NbNi2Al3 in P4/mmm, No. 123 | r2SCAN | elastic constant (C11) 267 GPa | elastic constant (C12) 109 GPa | elastic constant (C13) 136 GPa | elastic constant (C33) 221 GPa | elastic constant (C44) 129 GPa | elastic constant (C66) 86.5 GPa